Simulation summary

Ba3H5I (space group R3m) by r2SCAN+rVV10 => formation energy -0.88 eV/atom